Calculated properties

Os7Si2Ti8W2 (space group I4/mmm) | r²SCAN | magnetic moment: 0.00 Bohr magnetons per atom
Cu3In3Ni2Pd4 (space group P-1), (20-1) slab, no spin | r²SCAN | electron work function: 4.64 eV
N7Ti8 (space group P4_332) | PBEsol | enthalpy of formation: -1.87 eV/atom
Fe14Si4Te5 (space group Cmmm) | r²SCAN | enthalpy of formation: 0.09 eV/atom
BCdInO4 (space group Pnma) | HSE06 | calculated bandgap: 3.48 eV
LuPaO4 (space group R-3m) | r²SCAN | enthalpy of formation: -3.96 eV/atom
Cu2S2SeSn (space group Cmc2_1), neutral Cu vacancy | r²SCAN | total magnetic moment change ΔM upon vacancy formation: 0.00 μ_B
Nb6O16Sr (space group Cm) | r²SCAN | magnetic moment: 0.00 Bohr magnetons per atom